DFT results

| Formula | Space group | Method | VRH shear modulus G [GPa] | Hill-averaged Young's modulus [GPa] | Maximum zone-centre vibrational frequency of the computational cell [cm^-1] | ν (Hill average) | Aggregate compressional wave velocity VP [km/s] | Isotropic aggregate VS [km/s] |
|---|---|---|---|---|---|---|---|---|
| KRbNa2ZrS3Se | Cm | DFT-PBEsol | 4.35 | 11.77 | 380.6 | 0.353 | 2.902 | 1.383 |